formula	system	functional	remark	result
shorted metal-ferroelectric-metal structure of Pca2_1 ZrO2(001) with N-terminated VN(111) as top and bottom electrodes	NaCl-type VN strained onto a film of 8 cation planes, sharp-interface monodomain model, polarization relative to the cubic CaF₂-type structure	r²SCAN+rVV10	not checked against measurements; the electrode is strained by up to 5.0%; an electrode reconstructed	out-of-plane electric field in the film (negative if it opposes the polarization) 2.8 MV/cm
cyclo[CH(O)CH2CH2CHCHCH]* + O* → cyclo[CH(O)CH2CHCHCHCH]* + OH* on Rh(111)	-	harmonic transition-state theory on r²SCAN+rVV10//rev-vdW-DF2	the same calculation in rev-vdW-DF2 missed its lab check on barriers; the slab's lower magnetic state isn't used	log10 of the forward rate constant in s⁻¹ (200 °C, per site at unit coverages) -0.6; log10 of the forward rate constant in s⁻¹ (300 °C, per site at unit coverages) 1.8; log10 of the forward rate constant in s⁻¹ (400 °C, per site at unit coverages) 3.5; log10 of the backward rate constant in s⁻¹ (300 °C, per site at unit coverages) 1.7
gas-phase reaction Ta(CH3O)5 → Ta(CH3O)3(HCHO) + CH3OH	-	optB88-vdW//PBE0-D3(BJ)	not checked against measurements	reaction enthalpy at 298 K 189.0 kJ/mol
pristine wurtzite ZnO(10-10)	reaction HfCl3* → HfCl2* + Cl* (further dissociation; following HfCl4 → HfCl3* + Cl*; the grafted Hf is bonded to three O of the surface), 1.34 nm² surface cell	r²SCAN+rVV10	not checked against measurements	activation barrier 0.05 eV; reverse barrier 0.47 eV